Calculated properties

zinc blende GeSi [No. 216], Hᵢ–Oᵢ, ordered alloy, charge state 0, S = 1/2, approximately Cs symmetry by r2SCAN on HSE06 geometries (remark: this charge is never the stable one) => net unpaired spin on all germanium atoms combined 0.66 electrons, net unpaired spin on all hydrogen atoms combined 0.01 electrons, net unpaired spin on all oxygen atoms combined 0.05 electrons, net unpaired spin on all silicon atoms combined 0.29 electrons